Simulation summary

At the HSE06 hybrid DFT level, Al25Te2P27 (Imm2) (middle pair) shows a calculated largest gap near E_F of 0.409 eV.
At the TM level, MgVRu2 (1 1 0) (P4/mmm) (8.4 Å film) shows a DOS within ~0.2 eV of E_F of 0.826 states/eV per atom.